Simulation summary

crystal; space group; theory; remark; result
cubic Ru3HfB; Pm-3m, No. 221; PBEsol+DMFT; -; "largest long-lived d-shell local moment in the paramagnetic state 0.092 Bohr magnetons; maximum short-time (τ = 0) d-shell moment 1.487 Bohr magnetons; quasiparticle mass enhancement 1.175"
orthorhombic Pb4SSe2Te; Cmmm, No. 65; GGA-PBEsol; -; bulk modulus B0 53 GPa
Cd2AuAg6Zn3; C2/m; r²SCAN; -; "average distance from Au to its 12 nearest neighbors 2.868 Å; average distance from Cd to its 12 nearest neighbors 2.896 Å"
Ta2Cu2Si2AsP; P4mm; r²SCAN-L; -; ΔHf -0.27 eV/atom
tetragonal NaLa5S8; I-4, No. 82; GGA-PBEsol; -; ΔHf -2.17 eV/atom
Cu2SnS2Se; Imm2; PET-OMAD-S (machine-learned potential); without LO-TO splitting; highest phonon wavenumber at q = 0 (without LO–TO splitting) 330 cm^-1
orthorhombic Cd2MgS2Se; Imm2, No. 44; GGA-PBEsol; -; ΔHf -0.84 eV/atom
orthorhombic Zn2Mg3Ag; Amm2, No. 38; r²SCAN; -; DOS near EF (about ±0.2 eV) 0.231 states/eV per atom
orthorhombic AlZn2Cu3; Cmmm, No. 65; GGA-PBEsol; -; volume per atom 12.5 Å³/atom
monoclinic ZnCdMgSeS2; C2, No. 5; r²SCAN; -; volume per atom 23.5 Å³/atom
monoclinic Ca2N2Cl; C2/c, No. 15; PET-OMAD-S (machine-learned potential); -; volume per atom 16.5 Å³/atom
orthorhombic AgAl3Sc2Se8; Imm2, No. 44; rev-vdW-DF2; -; excess enthalpy over a mechanical mixture of F-43m Sc5AgSe8 and F-43m Al5AgSe8 12.50 meV per atom